DFT results

bare Pt(111) slab, surface Pt atom (bonded to 9 Pt, and to O of the adsorbate; level with the adsorbate-free surface's top heavy atom; one of 2 alike) beside the adsorbed product of the step OMe* → H2C=O* + H* (earlier: OMe is adsorbed alone), areal coverage of 0.94 per square nanometer
functional: PBEsol ΔSCF on r²SCAN+rVV10 geometries
remark: the program warned about the relaxation's electronic state; the product may have lower forms
Pt 4f7/2 binding energy (referenced to the Fermi level, calibrated to one measured line): 71.04 eV
ΔBE(Pt 4f7/2) vs. the substrate peak: -0.02 eV